Simulation summary

Task: estimate the r2SCAN+rVV10 result for Fm-3m Pt(111) on Pm-3m NbIr3(111).
Answer: work of separation 5.14 J/m2, closest atomic contact across the interface 2.73 Å and work function difference (Pt minus NbIr3) 0.533 eV

Task: estimate the HSE06 with spin-orbit coupling where it matters, at 300 K result for cadmium gallate (CdGa2O4) in Pnma.
Answer: conduction-band DOS effective mass from HSE06 0.23 m₀

Q: What does r2SCAN+rVV10 with HSE06 band edges give for a WS2/Mo0.75W0.25S2 heterobilayer?
A: The conduction band step from Mo0.75W0.25S2 to WS2 is 0.269 eV.

Q: What does r2SCAN+rVV10 with HSE06 band edges give for Cmc21 K2S3(100) on F-43m InP(110)?
A: The valence band step from InP to K2S3 is -0.322 eV and the conduction band step from InP to K2S3 is 0.664 eV.

Task: estimate the r2SCAN+rVV10 with HSE06 band edges result for BiOCl monolayer on a TiC(100) electrode (remark: this method failed a lab check: a barrier's change between two contacts, against spectra).
Answer: hole Schottky barrier 3.62 eV

Q: What does r2SCAN with HSE06 band edges give for the AlGaSb2(001)–WSi2 interface (remark: this method failed a lab check: a barrier's change between two contacts on one III–V crystal; this method failed a lab check: a barrier's change between two nitrides or other such compounds on Si or Ge)?
A: The electron Schottky barrier is 0.554 eV and the hole Schottky barrier is 0.294 eV.

Q: What does r2SCAN+rVV10 with HSE06 band edges give for Fm-3m Mg2Sn(111) on P-3m1 HfS2(0001)?
A: The valence band step from HfS2 to Mg2Sn is 1.80 eV and the conduction band step from HfS2 to Mg2Sn is -0.00427 eV.

Task: estimate the r2SCAN result for Ag13Cu27(010) surface in P1.
Answer: surface formation energy 1.33 J/m2

Task: estimate the r2SCAN with HSE06 band edges result for the AlMg–a-SiO2 interface (remark: a learned potential made the glass; doubtful).
Answer: hole Schottky barrier 5.68 eV

Task: estimate the r2SCAN+rVV10 with HSE06 band edges result for SrFI on MoO3 (remark: unreliable, as it has next to no gap).
Answer: conduction band step from MoO3 to SrFI 4.74 eV

Task: estimate the r2SCAN+rVV10 result for bilayer Hf3Te2 (remark: this method failed a lab check: work of separation).
Answer: work of separation 0.451 J/m2

Task: estimate the r2SCAN with HSE06 band edges result for the ZnSe(001)–C49-TiSi2 interface (remark: this method failed a lab check: a barrier's change between two contacts on one III–V crystal; this method failed a lab check: a barrier's change between two nitrides or other such compounds on Si or Ge).
Answer: electron Schottky barrier 0.869 eV and hole Schottky barrier 1.42 eV

Task: estimate the r2SCAN result for the Hf3Cr–a-HfSiO4 interface (remark: a learned potential made the glass; this method failed a lab check: effective work function on HfO₂).
Answer: metal gate effective work function 4.02 eV

Task: estimate the r2SCAN+rVV10 with HSE06 band edges result for P-6m2 GaSe(0001) grown on P63/mmc MoS2(0001).
Answer: valence band step from MoS2 to GaSe 0.287 eV and conduction band step from MoS2 to GaSe 0.622 eV

Q: What does r2SCAN+rVV10 give for a Fm-3m HfC(100)/Fm-3m NaF(100) junction, lattice match 2 (remark: this method failed a lab check: work of separation)?
A: The work of separation is 0.342 J/m2.

Task: estimate the r2SCAN result for PuSe5Y4 in Immm.
Answer: bulk modulus K 80 GPa

Q: What does r2SCAN with HSE06 band edges give for the AlAs(001)–VSi2 interface (remark: this method failed a lab check: a barrier's change between two contacts on one III–V crystal; this method failed a lab check: a barrier's change between two nitrides or other such compounds on Si or Ge)?
A: The electron Schottky barrier is 1.13 eV and the hole Schottky barrier is 0.861 eV.

Q: What does r2SCAN give for Al2CTa3 in P4132?
A: The magnetic moment per atom is 0.00 μ_B/atom.

Task: estimate the a dielectric-dependent hybrid+SOC result for β-Al0.75In0.25GaO3/β-Al0.5In0.5GaO3 on β-Al0.5In0.5GaO3(010).
Answer: conduction band step from β-Al0.75In0.25GaO3 to β-Al0.5In0.5GaO3 -0.510 eV, calculated Eg(β-Al0.75In0.25GaO3) 5.34 eV and calculated Eg(β-Al0.5In0.5GaO3) 4.68 eV

Task: estimate the r2SCAN+rVV10 result for a Sb(0001) coating on NaCl(110) (remark: this method failed a lab check: a work of adhesion's change between two substrates).
Answer: work of separation 0.260 J/m2, work of adhesion (limited to the metal's work of cohesion) 0.259 J/m2 and wetting angle θ 97.8 degrees

Q: What does r2SCAN+rVV10 give for a Cmcm SnSe(010)/Imma SiB3(100) junction?
A: The work of separation is 1.99 J/m2, the closest atomic contact across the interface is 2.05 Å and the interface dipole barrier is -0.646 eV.

Q: What does r2SCAN+rVV10 with HSE06 band edges give for I4/mcm RbN3(100) grown on I-42d CuGaS2(101)?
A: The valence band step from CuGaS2 to RbN3 is -1.65 eV and the conduction band step from CuGaS2 to RbN3 is 1.72 eV.

Task: estimate the r2SCAN+rVV10 with HSE06 band edges result for F-43m NiMnSb(111) on Cmc21 HfGeTe4(010) (remark: this method failed a lab check: a barrier's change between two metals on one substrate).
Answer: electron Schottky barrier 0.279 eV and hole Schottky barrier 0.373 eV

Q: What does r2SCAN+rVV10 with HSE06 band edges give for Cmce BaB2Se6(001) grown on Pnma MoO3(100)?
A: The valence band step from MoO3 to BaB2Se6 is 2.74 eV and the conduction band step from MoO3 to BaB2Se6 is 2.13 eV.

Q: What does HSE06+SOC give for GaAs/GaAs0.125P0.875 on AlP(110)?
A: The conduction band step from GaAs to GaAs0.125P0.875 is 0.244 eV, the valence band step from GaAs0.125P0.875 to GaAs is 0.666 eV, the calculated Eg(GaAs) is 1.24 eV and the calculated Eg(GaAs0.125P0.875) is 2.15 eV.

Q: What does r2SCAN give for the Si(111)–CaGe interface?
A: The energy per unit interface area is 0.432 J/m2.

Q: What does r2SCAN+rVV10 give for an I4/mmm In(101)/Fdd2 Y3Ge5(001) junction?
A: The work of separation is 1.35 J/m2, the closest atomic contact across the interface is 2.73 Å and the work function difference (In minus Y3Ge5) is -0.485 eV.

Task: estimate the r2SCAN+rVV10 result for Cmcm ZrSi(001) on R-3m Ge4As2Te7(0001).
Answer: closest atomic contact across the interface 2.76 Å and interface dipole barrier -0.816 eV

Task: estimate the r2SCAN+rVV10 result for a F-43m HfPdSn(110)/P-4m2 InGaP2(112) [zincblende (110)] junction.
Answer: work of separation 2.03 J/m2, closest atomic contact across the interface 2.47 Å and interface dipole barrier -0.376 eV

Q: What does DD-RSH-CAM with spin-orbit coupling give for indium disilicate (In2Si2O7) in P21/c?
A: The calculated energy by which the lowest direct gap exceeds the band gap with the DD-RSH-CAM functional is 0.19 eV.

Task: estimate the r2SCAN+rVV10 with HSE06 band edges result for R-3c Al2O3(0001) grown on Fm-3m Na2S(111).
Answer: valence band step from Na2S to Al2O3 0.186 eV and conduction band step from Na2S to Al2O3 4.80 eV

Q: What does r2SCAN+rVV10 give for a Fdd2 Sr3As4(110)/I41/amd Mg2NF(001) junction?
A: The work of separation is 0.688 J/m2, the closest atomic contact across the interface is 2.67 Å and the interface dipole barrier is 0.159 eV.